tetragonal GaAlSb$_{2}$ (space group I$\bar{4}$2d, no. 122)
functional: GGA-PBEsol
S-wave velocity of the polycrystalline material: 2.478 km/s
Debye characteristic temperature from elastic data: 267.1 K

trigonal InAl$_{2}$N$_{3}$ (space group P3m1, no. 156), (0001) biaxial strain, ε = +3%
functional: GGA-PBEsol
S-wave velocity of the polycrystalline material: 4.225 km/s
Debye characteristic temperature from elastic data: 600.7 K

cubic Zr$_{3}$ScRu$_{4}$ (space group Im$\bar{3}$m, no. 229)
functional: PET-OMAD-S (machine-learned potential)
S-wave velocity of the polycrystalline material: 2.970 km/s
Debye characteristic temperature from elastic data: 387.5 K

cubic BeZn$_{3}$Te$_{4}$ (space group P$\bar{4}$3m, no. 215)
functional: PET-OMAD-S (machine-learned potential)
S-wave velocity of the polycrystalline material: 2.200 km/s
Debye characteristic temperature from elastic data: 244.8 K

monoclinic PtCuAl$_{2}$ (space group P2/m, no. 10)
functional: GGA-PBE
S-wave velocity of the polycrystalline material: 2.446 km/s
Debye characteristic temperature from elastic data: 336.0 K

tetragonal Hg$_{2}$TeSe (space group P$\bar{4}$m2, no. 115)
functional: GGA-PBEsol
S-wave velocity of the polycrystalline material: 1.293 km/s
Debye characteristic temperature from elastic data: 137.0 K

tetragonal SnSi$_{5}$ (space group I$\bar{4}$m2, no. 119)
functional: GGA-PBE
S-wave velocity of the polycrystalline material: 4.005 km/s
Debye characteristic temperature from elastic data: 466.1 K

HfTiN2 (space group P4/mmm)
functional: PET-OMAD-S (machine-learned potential)
S-wave velocity of the polycrystalline material: 3.962 km/s
Debye characteristic temperature from elastic data: 599.6 K

cubic YLu$_{3}$Ni$_{4}$Sb$_{4}$ (space group P$\bar{4}$3m, no. 215)
functional: GGA-PBEsol
S-wave velocity of the polycrystalline material: 2.671 km/s
Debye characteristic temperature from elastic data: 325.3 K

Ba₂AlGaSi₂H₂ (space group Cm)
functional: PET-OMAD-S (machine-learned potential)
S-wave velocity of the polycrystalline material: 2.876 km/s
Debye characteristic temperature from elastic data: 347.3 K

orthorhombic RuOsAl$_{4}$ (space group Cmmm, no. 65)
functional: GGA-PBEsol
S-wave velocity of the polycrystalline material: 4.158 km/s
Debye characteristic temperature from elastic data: 571.1 K

rhombohedral AlBNAs (space group R3m, no. 160), -1% [0001] uniaxial strain
functional: GGA-PBEsol
S-wave velocity of the polycrystalline material: 4.933 km/s
Debye characteristic temperature from elastic data: 705.4 K

K8Te3Se (space group Pm-3m)
functional: PBEsol+D3(BJ)
S-wave velocity of the polycrystalline material: 1.693 km/s
Debye characteristic temperature from elastic data: 166.2 K

orthorhombic K$_{2}$Li$_{2}$TeS (space group Imma, no. 74)
functional: PET-OMAD-S (machine-learned potential)
S-wave velocity of the polycrystalline material: 2.247 km/s
Debye characteristic temperature from elastic data: 252.2 K

zinc selenide (ZnSe), +1% [111] uniaxial strain
functional: GGA-PBEsol
S-wave velocity of the polycrystalline material: 2.317 km/s
Debye characteristic temperature from elastic data: 273.5 K
observed: unstrained ZnSe (F-43m): transverse speed of sound 2.46 km/s; unstrained ZnSe (sphalerite, F-43m): Debye temperature 278 K (0 K)

cubic KNa$_{3}$H$_{4}$ (space group Pm$\bar{3}$m, no. 221)
functional: GGA-PBEsol
S-wave velocity of the polycrystalline material: 3.376 km/s
Debye characteristic temperature from elastic data: 438.3 K